{"formula": "BeCdSn2P4", "sg": "I-4", "xc": "r2SCAN", "formation energy [eV per atom]": -0.21}
{"formula": "tetragonal Cs2NbClI5", "sg": "I4mm", "xc": "MS0", "remark": "doubtful: it includes the strain energy of another functional's geometry", "formation energy [eV per atom]": -1.24}